First-principles data

| Crystal | Functional | Remark | Lowest hopping diffusion barrier [eV] | E$_{a}$ for hopping along the second-fastest diffusion direction [eV] |
|---|---|---|---|---|
| Sb adatom on Ru(10$\bar{1}$0) | PBEsol | the same calculation in r2SCAN+rVV10 missed its lab check on barriers | 0.380 | 1.214 |
| a single Mg adatom on bare GaN(10-10) | r2SCAN+rVV10 | this method missed its lab check on barriers; a lower site may have been missed; the adatom is metastable, as it's lower once it enters or rearranges the surface | 0.297 | 1.223 |